Formula & Symmetry & Case & Method & Calculated VBM–CBM gap [eV] \\
\hline
ordered NbAs$_{0.5}$P$_{0.5}$ & #44 & (010) slab, thickness t = 8.5 Å & WC+SOC & 0.0 \\
BiSbSeTe$_{2}$ & - & nanosheet & HSE06@PBE & 1.1 \\